First-principles data

formula; symmetry; theory; modulus of rigidity [GPa]; elastic modulus (E) [GPa]
Ag8SiS6; Pna21; r²SCAN; 12; 34
MnPd₄; #87; r²SCAN; 53; 144
ScMn₆Si₆; #191; r²SCAN; 127; 303
ScNiGa3; Pnma; r²SCAN; 54; 139
ZnSiAsP; Cc; r2SCAN+rVV10; 54; 134
SiSeS; #14; r2SCAN+rVV10; 11; 28
Gd3GaO; Pnma; r²SCAN; 34; 90
Sc₇P₃; #186; r2SCAN+rVV10; 50; 126
Tl₅Sb₁₀As₃S₂₂; #1; r2SCAN+rVV10; 13; 33
Ba₃Ag₃In; #63; r²SCAN; 11; 29
SrAs₂O₆; #162; PBEsol; 62; 158
Ta₅Al₃C; #193; r²SCAN; 132; 323
ScTiGe4; Amm2; r²SCAN; 71; 171
SrMgMn(PO₄)₂; #2; r2SCAN+U; 33; 88
YGaS₃; #36; r2SCAN+rVV10; 17.3; 44.5
Y₃Pd₄; #148; r²SCAN; 26; 72
MgAl2Te4; I-4; r2SCAN+rVV10; 17; 44
Ni₈AlSi₂; #167; r²SCAN; 53; 147
ZrFe₆Ga₆; #71; r²SCAN; 77; 195
MgCd₇O₈; #156; r²SCAN; 19; 54
NaSCN; Pnma; r²SCAN; 8; 21
Li2Nb5C3; R-3m; r2SCAN+rVV10; 34; 90
Pb₃SnTe₄; #65; r2SCAN+rVV10; 29; 71
AlGeTe₃; #162; r2SCAN+D4; 16; 39